DFT results

Q: What does LAK give for O on N's site in a stack of monoclinic HfO2(010) between TiN(001) electrodes with 3.7 more O per nm² (4.2 Å inside the electrode from interface 1, at a site bonded to 6 Ti, 9.4×10¹³ per cm²) (remark: one site in one model)?
A: The Bader charge of the O atom is -1.49 e.